{"formula": "tetragonal Cs2FeF4", "sg": "I4/mmm, tetragonal", "xc": "HSE06", "lattice constant a [Å]": 4.392, "lattice constant c [Å]": 14.49, "density [g/cm³]": 4.726, "mean distance to the nearest neighbour [Å]": 2.343, "mean distance from Fe to its 6 nearest neighbours [Å]": 2.126}
{"formula": "tetragonal YRuSb2", "sg": "P4/nmm, tetragonal", "xc": "LDA", "density of states within about 0.2 eV of the Fermi level [states/eV per atom]": 0.414}
{"formula": "In3B3P5As", "sg": "P3m1", "case": "Si substituting for B (next to 3 As and 1 P), 1 in 9", "xc": "r2SCAN", "lattice constant a [Å]": 3.735, "lattice constant c [Å]": 18.96, "mean distance from the doped site to its 4 nearest neighbours [Å]": 2.431, "change in volume per atom [%]": 2.578}
{"formula": "tetragonal HfTaFe2Ga10", "sg": "I4/mmm, tetragonal", "xc": "PBEsol", "density of states within about 0.4 eV of the Fermi level [states/eV per atom]": 0.445, "energy of mixing from TaFeGa5 and HfFeGa5 in the P4/mmm structure [meV/atom]": -0.760}
{"formula": "Nb10Mo", "sg": "C2/m", "case": "(001) surface, 18.5 Å film", "xc": "MACE-MPA-0 (machine-learned potential)", "surface energy [J/m²]": 2.50}
{"formula": "tetragonal Sn2Si5Ge7", "sg": "I-4m2, tetragonal", "xc": "AM05", "theoretical gap between filled and empty levels [eV]": 0.106}
{"formula": "trigonal Ca3IrIn3Ge2", "sg": "P31m, trigonal", "case": "arsenic-for-germanium substitution (As_Ge), 1 in 6", "xc": "PBEsol", "substitution energy [eV]": -0.97}
{"formula": "monoclinic Sc6FeZn5", "sg": "C2/m, monoclinic", "xc": "HSE06", "density of states within about 0.4 eV of the Fermi level [states/eV per atom]": 0.467}
{"formula": "tetragonal Mg2Zr2Ti", "sg": "I4/mmm, tetragonal", "xc": "r2SCAN+D3(BJ)-ATM", "density of states within about 0.2 eV of the Fermi level [states/eV per atom]": 0.600}
{"formula": "rhombohedral Ga5PAs3Sb", "sg": "R3m, rhombohedral", "case": "silicon-for-arsenic substitution (Si_As) (site 1 of 3), 1 in 12", "xc": "MACE-MPA-0 (machine-learned potential)", "substitution energy [eV]": 0.85}
{"formula": "iron(II) pyroborate", "sg": "P-1, #2", "case": "Zn substituting for B (site 1 of 2), 1 in every 8 substituted", "xc": "PBEsol", "density of states within about 0.4 eV of the Fermi level [states/eV per atom]": 0.284, "spin polarisation near the Fermi level [%]": -97.71, "net spin moment of the cell [μB]": 33, "largest spin moment on one atom [μB]": 3.535}
{"formula": "tetragonal Zr5MoRh4", "sg": "P4/mmm, tetragonal", "case": "(110) surface, 9.3 Å film", "xc": "LDA", "remark": "doubtful", "density of states within about 0.2 eV of the Fermi level [states/eV per atom]": 0.845}
{"formula": "orthorhombic NbVSi", "sg": "Pnma, orthorhombic", "xc": "r2SCAN", "lattice constant a [Å]": 6.534, "lattice constant b [Å]": 3.397, "lattice constant c [Å]": 7.917, "density [g/cm³]": 6.498, "mean distance to the nearest neighbour [Å]": 2.494, "shortest distance between two atoms [Å]": 2.440}
{"formula": "cubic Ba2AuP", "sg": "Fm-3m, cubic", "case": "(110) surface, 13.8 Å film", "xc": "PBEsol", "electron affinity [eV]": 2.49}
{"formula": "Ce2S3", "case": "(001)-oriented slab, about 8 Å thick, with Te for the outermost S", "xc": "r2SCAN", "magnetic moment [μB per atom]": 0.40}
{"formula": "monoclinic CuBiO3", "sg": "P21/c, monoclinic", "xc": "MACE-MPA-0 (machine-learned potential)", "bulk modulus [GPa]": 41}
{"formula": "tetragonal Ti2CoZn", "sg": "P4/mmm, tetragonal", "case": "(110) surface, 8.5 Å film", "xc": "r2SCAN", "surface energy [J/m²]": 1.63}
{"formula": "orthorhombic La4SSe5", "sg": "Immm, orthorhombic", "case": "(100) surface, 8.6 Å film", "xc": "mBEEF", "electron affinity [eV]": 3.56}
{"formula": "orthorhombic InS", "sg": "Pnnm, orthorhombic", "case": "niobium-for-indium substitution (Nb_In), 1 in 16", "xc": "vdW-DF-cx", "remark": "doubtful: the moment doesn't fit the electron count, so bands are partly filled on this k-mesh", "net spin moment of the cell [μB]": 1.106, "largest spin moment on one atom [μB]": 0.646}
{"formula": "CoNiSi4", "sg": "Pmmn", "case": "Cu substituting for Co, 1 in 4", "xc": "WC", "density of states within about 0.4 eV of the Fermi level [states/eV per atom]": 0.206}
{"formula": "tetragonal Sr3CaZr4O12", "sg": "P-42m, tetragonal", "xc": "TM", "electron effective mass [electron masses]": 0.76}
{"formula": "tetragonal BaAgIn6", "sg": "P4/mmm, tetragonal", "case": "neutral barium antisite on the indium site (Ba_In) (next to 2 Ag and 3 In), 32-atom cell", "xc": "HSE06", "density of states within about 0.4 eV of the Fermi level [states/eV per atom]": 0.304}
{"formula": "orthorhombic Sr2AgGa3", "sg": "Fmmm, orthorhombic", "case": "zinc-for-gallium substitution (Zn_Ga) (site 1 of 2), 1 in 18", "xc": "HSE06", "density of states within about 0.4 eV of the Fermi level [states/eV per atom]": 0.473}
{"formula": "orthorhombic SeS", "sg": "P212121, orthorhombic", "case": "antimony-for-selenium substitution (Sb_Se) (site 2 of 2), 1 in 16", "xc": "rVV10", "theoretical gap between filled and empty levels [eV]": 0.198}
{"formula": "monoclinic Ir3SeSTe4", "sg": "Cm, monoclinic", "xc": "LAK", "density of states within about 0.4 eV of the Fermi level [states/eV per atom]": 0.180}
{"formula": "tetragonal MgZnO2", "sg": "P-4m2, tetragonal", "case": "(100) surface, 11.3 Å film", "xc": "HSE06", "surface energy [J/m²]": 1.21}
{"formula": "rhombohedral Cr2GaN", "sg": "R3m, rhombohedral", "case": "(11-20) surface, 4.2 Å film", "xc": "PBEsol", "mean distance to the nearest neighbour [Å]": 2.021, "distance between the film's outermost nuclei [Å]": 3.038, "shortest distance between two atoms [Å]": 1.811}
{"formula": "trigonal Sb2Se", "sg": "P-3m1, trigonal", "case": "neutral selenium self-interstitial (Se_i), 36-atom cell", "xc": "rVV10", "theoretical gap between filled and empty levels [eV]": 0.000}
{"formula": "rhombohedral In3AlSb4", "sg": "R3m, rhombohedral", "xc": "SG4", "theoretical gap between filled and empty levels [eV]": 0.073}
{"formula": "Sr2PdAg", "sg": "P4/mmm", "case": "(110) surface, 10.6 Å film", "xc": "HSE06", "work function [eV]": 2.51}
{"formula": "orthorhombic Zr5TaCoGa2", "sg": "Ama2, orthorhombic", "case": "far pair", "xc": "HSE06", "remark": "doubtful: it includes the strain energy of another functional's geometry", "interaction energy of the pair (negative for attraction) [eV]": -0.004}
{"formula": "orthorhombic La2PdAs", "sg": "Cmcm, orthorhombic", "case": "(001) surface, 4.4 Å film", "xc": "HSE06", "theoretical band gap [eV]": 0.00}